DFT results

Formula	Space group	System	Method	Remark	Result
C40 tantalum disilicide	-	-	r2SCAN	-	elongation of the equilibrium shape 1.1; flatness of the equilibrium shape 1; mean surface energy of the equilibrium shape 2.06 J/m²; formation energy of a 5 nm particle -0.226 eV per atom; sphericity of the equilibrium shape 0.95
V2WO8	Cmcm	-	HSE06	-	calculated band gap 2.39 eV
AgAu$_{2}$	No. 164	-	r2SCAN	-	formation energy -0.04 eV per atom
CsBH4	F-43m	-	HSE06	-	calculated least direct gap 6.86 eV
ZnInO(PO4)	C2/c	-	r²SCAN+U, scaled to measurement	-	energy of Mn²⁺'s emission from r2SCAN+U 1.69 eV
Ba$_{2}$Te$_{3}$Se$_{3}$	No. 8	(20-1) face	r2SCAN	-	surface energy 0.31 J/m²
Eu$_{3}$(BO$_{3}$)$_{2}$	No. 15	neutral V$_{\mathrm{B}}$, B-rich growth conditions	r2SCAN	-	formation energy 0.76 eV
InAlF$_{4}$	No. 9	(31-1) face	r2SCAN	-	surface energy 0.39 J/m²
lanthanum monosilicide	No. 63	-	r2SCAN	the magnetic order is undecided	net magnetic moment 0.07 μB per atom
Ba$_{3}$GaN$_{3}$	No. 176	-	r2SCAN	-	density 5.43 g/cm³; energy above competing phases -18 meV/atom; cohesive energy 4.03 eV/atom
Cd$_{27}$Be$_{6}$Ga$_{2}$S$_{35}$	No. 1	-	r²SCANh	-	formation energy -0.86 eV per atom
berlinite-type gallium phosphate	-	-	HSE06 with spin-orbit coupling where it matters, at 300 K	-	density-of-states mass of the electrons in HSE06 0.51 mₑ
Lu$_{6}$Y$_{6}$Ni$_{2}$CuGa$_{3}$Ge$_{6}$	No. 6	-	r2SCAN	-	bulk modulus 79 GPa
Mg$_{5}$Zn$_{11}$O(OH)$_{15}$F$_{15}$	No. 1	(100) face	r2SCAN	-	surface energy 0.62 J/m²
Li7Pt2Ag9Sn6	P3m1	-	r2SCAN	-	volume 18.2 Å³ per atom
Sc$_{3}$TiO$_{6}$	No. 206	-	r²SCAN+U	the magnetic order is undecided	net magnetic moment 0.10 μB per atom